Calculated properties

loss of one Br atom from adsorbed SiBrCH₃ to the surface, forming SiCH₃* and Br*, on Si-terminated Mo₅Si₃(110) by r2SCAN+rVV10//rev-vdW-DF2 (remark: the same calculation in rev-vdW-DF2 missed its lab check) => forward activation barrier from the adsorbed reactant 0.54 eV
α-AlF3(01-12) at its fivefold site, reaction Al* + F* + CH3COOH(g) → Al(CH3COO)* + HF(g) at a top Al atom (originally bonded to 5 F), 1.92 nm² cell by RPBE//r2SCAN+rVV10 (remark: not checked against measurements) => ΔE_uptake of the ligand -0.57 eV
aqueous cleavage of the Si-O bond of Si(CH3)(OH)2-OSiH3 (a cluster model of a low-k organosilicate) by water (helped by acetic acid), 3 further explicit waters, etchant at 1 mol/L, associative path by ωB97M-V/SMD//B3LYP-D4 (remark: this method missed its lab check) => Gibbs free energy barrier at 25 °C (largest rise from the reactants or any preceding minimum) 94.6 kJ/mol, common logarithm of the transition-state theory (TST) rate per bond per second in 1 molar etchant at 25 °C -3.8, log_10 of the second-order transition-state theory rate constant per bond in M⁻¹ s⁻¹ (25 °C, dilute limit) -3.8
non-crystalline La₂Hf₂O₇, reaction La-O + HF → La-F + H-O of one molecule with one La-O bond, at one 2.58 Å bond picked as typical, with the attacked La bonded to 9 O, and the leaving O to 2 Hf and 2 La at angles of 92°, 98° and 140° to the bond by PBE0-D3(BJ) on r2SCAN+rVV10 geometries (remark: the same calculation in r2SCAN+rVV10 missed its lab check on reaction energies; a learned potential made the glass; other bonds change too; the search is unsure in glasses with a metal; the molecule falls apart with no barrier; the attacked bond doesn't fully break) => product-state energy with the free molecule plus empty glass as the zero of energy (negative = more stable) -0.81 eV
tetragonal niobium trialuminide in I4/mmm, palladium diffusion via vacancies, on Al's site, paired with a vacancy of Al, rich limits set by the pure elements or spontaneous vacancies, ignoring other compounds by r²SCAN (remark: this method missed its lab check; diffusion in real samples may be far faster) => Ea for diffusion, equilibrium cv, Nb-rich 3.96 eV, Ea for diffusion, equilibrium cv, Al-rich 4.60 eV
fluorinated monoclinic HfO2(-111), with 18.3 F per nm², then modified (O replaced by 2 F: 2.3 per nm²), recoil ejection of HfF from the surface, kick along the outward normal to the group HfF as a whole, which has 4 Hf-F and 1 Hf-O bonds to the surface and whose Hf lies 2.01 Å below the highest atom, 1.31 nm² cell at 0 K, one trajectory after a recoil of 11.92 eV, the departing fragment being the kicked atoms with any ligands that hung on them, less any that have broken away by r2SCAN molecular dynamics => restoring (binding) force on the ejecting fragment at 215.53 fs 1.26 eV/Å
Q³ α-cristobalite SiO₂(101) surface (4.9 SiOH nm⁻²), band of the Hf-H stretch of HfH bonded to four O (one mode per cell) at the reacting site after the step O-Hf(OMe)3* → O-HfH(OMe)2* + H2C=O (earlier: Hf(OMe)4 monomer binds at O-H and loses OMe as MeOH), 1.6 nm² cell by r2SCAN+rVV10 (remark: the product may have lower forms) => mean internuclear distance r of the bonds taking part in the stretch 1.838 Å, k∥ (Cartesian, interatomic, along the bond) 11.1 eV/Å²
hydroxyl-covered (0001) face of alpha-Al₂O₃ bearing 15.3 bridged OH groups per square nanometre, N atom (in a molecule with no bond to the surface; bonded to 2 C and Si; accepting an H bond from O; one of 3 alike) of intact adsorbed SiH(NMe2)3, coverage 0.73 per nm² by PBEsol ΔSCF on r2SCAN+rVV10 geometries (remark: its lab check passed, but had no case like this) => N 1s binding energy (referenced to the vacuum level of the adsorbate-free surface, calibrated to one measured line) 402.92 eV
gallium(III) nitride, defect pair of a lithium-for-gallium substitution and a phosphorus-for-nitrogen substitution, charge -2, C3v symmetry, local vibrational mode: the 4th highest of 7, mostly of atoms other than the defect's Li, in a phonon gap by r²SCAN (remark: its lab check passed, but had no case like this) => ν_harm 478 cm-1
Hf0.5Zr0.5O2/SiO2 on Si(001), Si atom (bonded to 4 Si at 2.34 to 2.35 Å; 2.7 Å from the defect's centre; 7.1 Å into the Si from the Si/SiO2 interface at the channel's lower face) at interstitial H (charge -1; 7.4 Å into the Si from the Si/SiO2 interface at the channel's lower face) in a stack by HSE06 ΔSCF (remark: atoms' shifts narrowly missed their lab check; one small model of the interface; the frozen core made Si's shifts 12% too large in test molecules) => Si 2p XPS chemical shift from the mean binding energy inside the defect-free silicon -0.45 eV
uncovered (110) face of molybdenum, surface Mo atom (bonded to 10 Mo, and to F and C of the adsorbate; level with the adsorbate-free surface's top heavy atom; one of 2 alike) beside intact adsorbed CF2, coverage 0.89 per nm² by r2SCAN ΔSCF on r2SCAN+rVV10 geometries (remark: its lab check passed, but had no case like this; at best metastable, as a reacted form is lower) => Mo 3d5/2 BE (vs. EF, one-point calibration to experiment) 227.84 eV, Mo 3d5/2 core-level shift with respect to the substrate line -0.05 eV, initial-state contribution to the Mo 3d5/2 core-level shift relative to the substrate peak 0.10 eV, final-state component of the Mo 3d5/2 CLS (referenced to the substrate line) -0.15 eV
H-doped MgZnO₂ (Pmc2₁) with 1.56% of the O sites replaced by H (6.6×10²⁰ cm⁻³), ordered alloy, periodic array of neutral dopants, site beside 2 Mg and 2 Zn, at the undoped r2SCAN lattice, site symmetry m, no spin-orbit coupling by LAK on r2SCAN geometries (remark: the same calculation in HSE06 missed its lab check; another form is close in energy, and other methods may prefer it) => theoretical dopant-induced band-gap change ΔEg between host-derived band edges 0.100 eV
elementary step O₃* → O₂* + O* on CO-covered Ir(111) with 7.8 preadsorbed CO per nm², 1.03 nm² cell by rev-vdW-DF2 (remark: this method missed its lab check on clean surfaces' barriers; the layer rearranges into a higher form than its reference, and a lower one may exist; an adsorbed state may be short-lived; it may split as it lands; no saddle, as the path falls straight to the products; the top lies below the separated reactants or products) => maximum energy along the proposed reaction path, relative to the adsorbed reactant -0.08 eV
rutile GeO2 (P42/mnm) with Ce on 6.25% of the Ge sites (2.2×10²¹ cm⁻³), periodic array of neutral dopants, at the undoped r2SCAN lattice, site symmetry mmm, no spin-orbit coupling by TASK on r2SCAN geometries (remark: not checked against measurements; another form is close in energy, and other methods may prefer it) => v_doped/v_undoped (conduction band velocity, supercell folding corrected, at the filling level for one electron per dopant) 1.02, spectral weight retained by the unfolded CB at the energy that one electron per dopant would fill it to 83 %, projection of the conduction band onto Ce atoms at the Fermi energy for one electron per dopant atom 1.2 %, replaced-atom character of the undoped conduction band at the energy corresponding to a filling of one electron per dopant 3.5 %
reaction Cu(dmap)2* → Cu(dmap)* + dmap* on Al-terminated θ-CuAl2(001) precovered with 2.7 C2H5 per nm², 1.83 nm² cell, dmap: 1-dimethylamino-2-propoxide by harmonic transition-state theory on rev-vdW-DF2 (remark: this method missed its lab check on clean surfaces' barriers; the surface itself rearranges; an adsorbed state may be short-lived; the saddle has no imaginary mode on a rigid slab; may be too fast, as any rise to the separated fragments isn't counted) => log10 kf(200 °C) in s⁻¹ 12.1, log10 kf(300 °C) in s⁻¹ 12.1, log10 kf(400 °C) in s⁻¹ 12.2
cubic hafnium mononitride in Fm-3m, chromium interstitial by PBEsol on r2SCAN geometries (remark: not checked against measurements) => heat of solution of Cr from bulk chromium 8.18 eV